{"formula": "LiPH2Se2", "sg": "C2/m", "xc": "r2SCAN+rVV10 shifted to the HSE06 gap", "theoretical absorption edge offset above E_g [eV]": 0.73, "direct absorption onset at α = 10 μm⁻¹ [eV]": 4.02, "direct-transition absorption coefficient α(589 nm) [per μm]": 0.00, "ideal PCE at 0.5 μm absorber thickness (direct transitions only) [%]": 5.1}
{"formula": "Ca2MgBi2", "sg": "Ibam", "xc": "r2SCAN+rVV10 shifted to the HSE06 gap", "theoretical absorption edge offset above E_g [eV]": 0.34, "direct absorption onset at α = 10 μm⁻¹ [eV]": 2.12, "direct-transition absorption coefficient α(589 nm) [per μm]": 9.4, "ideal PCE at 0.5 μm absorber thickness (direct transitions only) [%]": 23.2}
{"formula": "monoclinic Li₂BaGeTeSe₃", "sg": "No. 8", "xc": "r2SCAN+rVV10 shifted to the HSE06 gap", "theoretical absorption edge offset above E_g [eV]": 1.09, "direct absorption onset at α = 10 μm⁻¹ [eV]": 3.38, "direct-transition absorption coefficient α(589 nm) [per μm]": 0.058, "ideal PCE at 0.5 μm absorber thickness (direct transitions only) [%]": 6.5}
{"formula": "marcasite-type ruthenium diantimonide", "xc": "r2SCAN shifted to the HSE06 gap", "theoretical absorption edge offset above E_g [eV]": 0.58, "direct absorption onset at α = 10 μm⁻¹ [eV]": 1.27, "direct-transition absorption coefficient α(589 nm) [per μm]": 19, "ideal PCE at 0.5 μm absorber thickness (direct transitions only) [%]": 9.4}